DFT results

crystal & symmetry & system & experiment & theory & remark & result \\
\hline
SnO2 & - & nanosheet & - & GGA-PBE & - & CBM depth below vacuum 6.4 eV \\
ordered AlAs0.5Sb0.5 & P-4m2 & -2% uniaxial strain along [110] & - & GGA-PBEsol & - & volume 26 Å^3/atom \\
AuCrS2 & P-3m1 & - & - & GGA-PBE & - & maximum local spin moment 2.921 Bohr magnetons \\
HfC & Fm-3m & on the lattice of HfN & - & GGA-PBEsol & - & density of states N(E) averaged over approximately EF ± 0.2 eV 0.140 states/eV per atom \\
HfMoS4 & P-6m2 & -0.5% biaxial strain in the (0001) plane & - & PBE+D3(BJ) & - & E_strain 0.810 meV atom⁻¹; avg. in-plane stress (+ = tension) -1.207 GPa \\
RbC8 & P6/mmm & -3% biaxial strain in the (0001) plane & - & CHGNet 0.3.0 (machine-learned potential) & - & E_strain 46.92 meV atom⁻¹; avg. in-plane stress (+ = tension) -17.68 GPa \\
Sc3InAlN5 & Cm & on the lattice of Sc3GaAlN5 & - & HSE03 & - & calculated energy band gap 1.8 eV \\
calcite-type InBO3 & R-3c & - & - & GGA-PBEsol & - & reciprocal of the direction-averaged inverse hole effective mass 1.513 m_e \\
CoPt2Cu2 & R3m & -1.5% uniaxial strain along [11-20] & - & GGA-PBEsol & - & magnetic moment 0.4 Bohr magnetons per atom \\
CuCoNi2 & P-6m2 & - & - & GGA-PBE & - & magnetic moment 0.7 Bohr magnetons per atom \\
Fe7Co & Immm & -0.5% biaxial strain in the (001) plane & - & GGA-PBEsol & - & longest Fe–X distance (X = first-shell neighbor) 2.436 Å; lattice strain Δd/d0 of the (001) planes 0.380 % \\
rock-salt LiBr & Fm-3m & - & - & GGA-PBE & - & effective mass of electrons 0.35 m_e \\
hcp Cd & - & -4.5% biaxial strain in the (10-10) plane, other dimensions held & - & GGA-PBEsol & without LO-TO splitting & highest phonon wavenumber at q = 0 (without LO–TO splitting) 128 1/cm \\
Hf2CAs & R-3m & - & - & PET-OMAD-S (machine-learned potential) & - & C44 122.6 GPa; Poisson's ratio (Hill) 0.253; vL (polycrystal) 5.049 km s⁻¹; polycrystalline shear wave velocity 2.904 km s⁻¹; θD from the mean sound velocity 385.1 K \\
bromargyrite (AgBr) & - & +0.5% biaxial strain in the (111) plane & unstrained AgBr (Fm-3m): electron mass 0.287 m_e (polaron) & PW91 & - & effective mass of electrons 0.20 m_e \\
WMoS2Se2 & P-6m2 & - & - & r²SCAN & - & reciprocal of the direction-averaged inverse hole effective mass 0.717 m_e \\
ordered ZnS0.5Se0.5 & P-4m2 & -1.2% uniaxial strain along [001] & - & Stillinger-Weber (force field) & - & E_strain 0.708 meV atom⁻¹; longitudinal stress in uniaxial tension (+) or compression (−) -0.874 GPa \\
HfFeSi2 & Immm & - & - & GGA-PBE & - & lattice parameter a 5.143 Å; length of lattice vector b 7.702 Å; c-axis length 16.95 Å \\
Sr4FeWO8 & Cmmm & - & - & r²SCAN & - & magnetic moment 0.0 Bohr magnetons per atom \\
orthorhombic RuB2 & - & -2.4% uniaxial strain along [100] & - & GGA-PBE & - & lowest zone-center optical phonon frequency (negative if imaginary) 139.0 1/cm \\
In3AlAs4 & Pmm2 & - & - & GGA-PBE & - & formation energy -0.3 eV atom⁻¹ \\
Ti2NbMoSi8 & Pmm2 & - & - & PET-OMat-S (machine-learned potential) & - & bulk elastic modulus 144 GPa \\
Be2DyGd & Pbcm & - & - & PBE+U & - & lattice parameter a 5.521 Å; length of lattice vector b 10.88 Å; c-axis length 5.155 Å \\
Ga3B2P5 & R3m & - & - & PET-OMAD-S (machine-learned potential) & - & formation energy -0.2 eV atom⁻¹ \\